Simulation summary

When an O atom (neighbours Ga at 1.85 Å (which has 4 O), In at 2.07 Å (4 O), In at 2.16 Å (5 O); 2.84 Å from the defect) at an O vacancy (charge +2; the missing O was bonded to 1 In, 1 Ga and 1 Zn; nearest metals Ga at 1.8 Å, Zn at 1.8 Å, In at 2.2 Å, Zn at 2.8 Å and Zn at 3.3 Å) in low-density a-InGaZnO4 (ρ = 5.53 g/cm³) is calculated with LAK ΔSCF on r²SCAN geometries (remark: not checked against measurements; a learned potential made the glass; without the cell's charged background, about 0.2 eV higher per unit of positive charge), the oxygen 1s core-level binding energy minus its mean value in the film without defects is 0.00 eV.